Simulation summary

Cu2Al3 in P-3m1, interstitial N next to a vacancy of Al, vacancy on the 1a Al site by DFT-PBEsol (remark: not checked against measurements; a lower pair with a displaced host atom isn't counted; only metastable, as the same atoms are lower as a pair) => formation energy relative to that of N's most stable site (extreme Cu-rich limit, where a native defect costs no energy) 1.31 eV, formation energy relative to that of N's most stable site (extreme Al-rich limit, where a native defect costs no energy) 1.88 eV, formation energy relative to that of N's most stable site (chemical potentials midway between their two extremes) 1.55 eV
orthorhombic Al3Ni in Pnma, #62, Al-site vacancy complexed with a N interstitial, Al vacancy at Wyckoff 8d by DFT-PBEsol (remark: not checked against measurements; a lower pair with a displaced host atom isn't counted; only metastable, as the same atoms are lower as a pair) => formation energy relative to that of N's most stable site (extreme Al-rich limit, where a native defect costs no energy) 2.66 eV, formation energy relative to that of N's most stable site (extreme Ni-rich limit, where a native defect costs no energy) 1.31 eV, formation energy relative to that of N's most stable site (chemical potentials midway between their two extremes) 1.62 eV